crystal; symmetry; system; functional; net spin moment [μB/atom]
NiFeB; Ima2, No. 46; +3.6% biaxial strain in (001), no Poisson relaxation; PBEsol; 0.77